{"formula": "Ti3Te(111)", "sg": "Pm-3m, no. 221", "case": "14.1 Å film", "xc": "WC", "density of states within about 0.2 eV of the Fermi level [states/eV per atom]": 1.256}
{"formula": "Ti8In(001)", "sg": "I4/mmm, no. 139", "case": "7.8 Å film", "xc": "SG4", "density of states within about 0.2 eV of the Fermi level [states/eV per atom]": 1.459}
{"formula": "BaSr", "sg": "P-3m1", "case": "(10-10) surface, 14.7 Å film", "xc": "MS0", "density of states within about 0.2 eV of the Fermi level [states/eV per atom]": 1.703}
{"formula": "Co5CuGa4(110)", "sg": "P4/mmm, no. 123", "case": "8.0 Å film", "xc": "r2SCAN+rVV10", "density of states within about 0.2 eV of the Fermi level [states/eV per atom]": 0.501, "spin polarisation near the Fermi level [%]": -21.63, "largest spin moment on one atom [μB]": 1.851}
{"formula": "Fe3Co2", "sg": "P4/mmm", "case": "(110) surface, 5.9 Å film", "xc": "HSE06", "density of states within about 0.2 eV of the Fermi level [states/eV per atom]": 0.280, "spin polarisation near the Fermi level [%]": 1.76, "largest spin moment on one atom [μB]": 3.362}
{"formula": "Hf6CN5", "sg": "Cmmm", "case": "(010) surface, 6.8 Å film", "xc": "WC", "remark": "doubtful", "density of states within about 0.2 eV of the Fermi level [states/eV per atom]": 0.202}
{"formula": "Pd2Te(001)", "sg": "I4/mmm, no. 139", "case": "12.3 Å film", "xc": "r2SCAN+rVV10", "density of states within about 0.2 eV of the Fermi level [states/eV per atom]": 0.526}
{"formula": "Sc5Bi4Se", "case": "(001) surface slab, about 15 Å thick (on the ordered crystal's own axes)", "xc": "PBEsol", "density of states within about 0.2 eV of the Fermi level [states/eV per atom]": 0.310}
{"formula": "Y4BiTe3", "sg": "I4/mmm", "xc": "PBEsol", "density of states within about 0.2 eV of the Fermi level [states/eV per atom]": 0.498, "shear modulus (Hill average) [GPa]": 28.92, "Young's modulus (Hill average) [GPa]": 75.81, "elastic constant C11 [GPa]": 173.2, "elastic constant C12 [GPa]": 13.34, "elastic constant C13 [GPa]": 14.39}
{"formula": "LaRu", "sg": "P63/mmc, no. 194", "xc": "LDA", "density of states within about 0.2 eV of the Fermi level [states/eV per atom]": 0.535, "mean Fermi velocity [10⁵ m/s]": 5.753}
{"formula": "Sr3Mg2Zn7", "sg": "C2/m", "case": "(100) surface, 14.0 Å film", "xc": "r2SCAN", "density of states within about 0.2 eV of the Fermi level [states/eV per atom]": 0.552}
{"formula": "Y3ZnAl2", "sg": "P-3m1", "case": "(10-10) surface, 4.4 Å film", "xc": "PBEsol", "density of states within about 0.2 eV of the Fermi level [states/eV per atom]": 0.889}